Simulation summary

r2SCAN meta-GGA run on Ti3Te (Pm-3n, #223) finished: density of states within about 0.4 eV of the Fermi level = 1.280 states/eV per atom
r2SCAN meta-GGA run on Ti3TaNb(110) slab (C2/m, #12), 9.6 Å thick layer finished: mean distance to the nearest neighbour = 2.706 Å, distance between the film's outermost nuclei = 8.643 Å, shortest distance between two atoms = 2.644 Å
optPBE-vdW run on YZr2Zn9 (C2/m), Hf substituting for Zr, 1 in 6 finished: density of states within about 0.4 eV of the Fermi level = 0.678 states/eV per atom
r2SCAN meta-GGA run on RbNbI6 (R-3) (remark: doubtful) finished: hole mass (harmonic mean over directions) = 0.688 m_e
MACE-MPA-0 (machine-learned potential) run on Nb4CoNi5Al2 (Amm2) finished: bulk modulus = 179 GPa
DFT (PBEsol) run on Au5In8Sb2 (Cm) finished: density of states within about 0.4 eV of the Fermi level = 0.342 states/eV per atom
r2SCAN meta-GGA run on BaSi2 (P6/mmm), Au substituting for Si, 4.17% Au (remark: doubtful: the cells may differ in a second way, such as a distortion that only some of them made, so their differences needn't come from the stated change) finished: density of states within about 0.4 eV of the Fermi level = 0.444 states/eV per atom
DFT-LDA run on Ag2CdP2S6, neutral P_Ag in a sheet, 33 atoms per supercell (remark: doubtful) finished: ionization energy = 5.38 eV
HSE06 hybrid DFT run on La2W2O9 (P-1) (remark: doubtful: it includes the strain energy of another functional's geometry) finished: formation energy = -2.86 eV/atom; vs observed: formation enthalpy = -3707 kJ/mol
r2SCAN meta-GGA run on K2Pd3Te4 (Fmmm, #69) finished: calculated widest gap near the Fermi level = 0.356 eV, calculated gap between filled and empty levels = 0.356 eV
DFT (PBEsol) run on Hf5Ge4 (P6_3/mcm, #193), neutral V_Ge (8-fold site), 36-atom cell, Ge-rich growth conditions finished: formation energy = 1.18 eV
r²SCAN+D4 run on Ga3AlP4 (P-1, #2), neutral V_Ga (site 3 of 3), 32 atoms per supercell (remark: doubtful: the moment doesn't fit the electron count, so bands are partly filled on this k-mesh) finished: net spin moment of the cell = 0.556 μB, largest spin moment on one atom = 0.099 μB
MS1 run on Mg2Zn2Se3Te (Cm, #8) finished: calculated smallest direct gap = 1.949 eV
r²SCAN+D3(BJ)-ATM run on Sr2Ti3O8 (C2/m), Ta substituting for Ti (site 2 of 2), 1 in 6 (remark: doubtful: it includes the strain energy of another functional's geometry) finished: substitution energy = 1.14 eV
r²SCAN+SOC run on Mg3Pd (P63cm), neutral Mg vacancy (site 2 of 4), 24-atom cell finished: density of states within about 0.4 eV of the Fermi level = 0.419 states/eV per atom
r2SCAN meta-GGA run on CuAgAl12 (C2/m, #12) finished: density of states within about 0.4 eV of the Fermi level = 0.343 states/eV per atom
HSE06 hybrid DFT run on Sr4PbS5(100) slab (I4/mmm, #139), 8.4 Å thick layer finished: electron affinity = 2.28 eV
r²SCAN+rVV10 run on w-InN, Re_In, 1/24 substitution (remark: doubtful: the moment doesn't fit the electron count, so bands are partly filled on this k-mesh) finished: net spin moment of the cell = 2.25 μB, largest spin moment on one atom = 0.900 μB
r2SCAN meta-GGA run on CdZn3Te4(11-20) slab (R3m, #160), 6.5 Å thick layer finished: electron affinity = 3.53 eV
DFT-LDA run on TiSn3S2Se6 (Cm, #8), two-dimensional crystal, 1-layer-thick film (remark: doubtful: it includes the strain energy of another functional's geometry) finished: formation energy = -0.50 eV/atom
DFT (PBEsol) run on USn3 (P4/mmm, #123), neutral V_U, 32-atom cell, U-rich growth conditions finished: formation energy = 0.89 eV
PET-OMat-S (machine-learned potential) run on Zr3TiTa2Ge4 (Amm2, #38) finished: shear modulus (Hill average) = 82.66 GPa, Young's modulus (Hill average) = 207.9 GPa, energy of mixing from Ti2TaGe2 and Zr2TaGe2 in the P4/mbm structure = 14.46 meV/atom, Poisson's ratio (Hill average) = 0.258, longitudinal speed of sound in a polycrystal = 5.313 km/s, transverse speed of sound in a polycrystal = 3.036 km/s
r²SCAN+SOC run on Ti2NiAl3 (P63/mmc), (10-10) surface, 4.4 Å film finished: density of states within about 0.2 eV of the Fermi level = 0.762 states/eV per atom, largest spin moment on one atom = 0.785 μB, largest orbital moment on one atom, in size = 0.007 μB
DFT (PBEsol) run on Mg4Pd2GaAl (P-6m2, #187), In_Pd (next to 3 Al and 8 Mg), 1/8 substitution (remark: doubtful) finished: substitution energy = 2.14 eV